First-principles data

According to MACE-MPA-0 (machine-learned potential), 2H-CuGaO2 [P63/mmc] has an enthalpy of formation of -1.47 eV/atom. According to PET-OMat-S (machine-learned potential), CaMg2Sb2 [I4/mmm] has an enthalpy of formation of -0.53 eV/atom. At the PET-OMAD-S (machine-learned potential) level, Ga4P2SbAs [Cm] (1 + 1 superlattice) shows an enthalpy of formation of -0.26 eV/atom. At the DFT-r2SCAN level, ZrTaV4 [Pmma] (superlattice with a 2 + 2 repeat) shows an enthalpy of formation of -0.01 eV/atom. At the DFT-PBEsol level, NiPtAuZn [P4/mmm] (superlattice with a 2 + 2 repeat) shows an enthalpy of formation of -0.22 eV/atom. At the DFT-r2SCAN level, Cr2CN [C2/m] (2 + 2 superlattice) shows an enthalpy of formation of -0.21 eV/atom. According to DFT-PBEsol, Cu5Pt5InPb [Pmmm] (superlattice with a 1 + 1 repeat) has an enthalpy of formation of -0.15 eV/atom. According to DFT-PBEsol, Zr8NiPtGa2 [P422] has an enthalpy of formation of -0.52 eV/atom.